First-principles data

| formula | case | theory | remark | distance from the attacked Hf to the leaving O [Å] | distance from the attacked Hf to the molecule's Br [Å] | distance from the molecule's Br to the transferred H [Å] | distance from the leaving O to the transferred H [Å] |
|---|---|---|---|---|---|---|---|
| amorphous HfAl2O5 | reaction Hf-O + HBr → Hf-Br + H-O of one molecule with one Hf-O bond, at one 2.11 Å bond picked for a low transition state, with the attacked Hf bonded to 7 O, and the leaving O to 3 Hf and 1 Al at angles of 93°, 105° and 150° to the bond, in the product | r2SCAN+rVV10 | a learned potential made the glass; other bonds change too; the molecule falls apart with no barrier; the attacked bond doesn't fully break | 2.24 | 2.85 | 2.05 | 0.99 |